First-principles data

(100)-oriented Ga5N2P2As surface (space group Imm2), 5.5 Å thick by HISS => conduction band minimum below the vacuum level 4.32 eV
AgZn2GaS4, (100)-oriented film, t_film ≈ 11 Å, surface ∥ parent {110}_tet by DFT-r2SCAN => conduction band minimum below the vacuum level 4.56 eV